First-principles data

compound  space group  case  theory  result  experiment
Mn2Fe2PtNi5  P4mm  -0.5% uniaxial strain along [001]  PBE  density of states within about 0.2 eV of the Fermi level 1.017 states/eV per atom; spin polarisation near the Fermi level -42.59 %; largest spin moment on one atom 3.344 μB; energy relative to the unstrained cell 0.056 meV/atom; uniaxial stress, positive in tension -0.436 GPa  -
BiMnO3 (bismuth manganite)  R3m, no. 160  -  PBE  net magnetic moment 0.80 μB/atom  BiMnO3 (perovskite): saturation moment per atom 0.72 μB
PtPd2NiSi4  Pm, no. 6  -  MACE-MPA-0 (machine-learned potential)  bulk modulus 155 GPa  -
CoNiV4O12  C2, no. 5  -  PBE+U  formation energy -2.12 eV/atom  -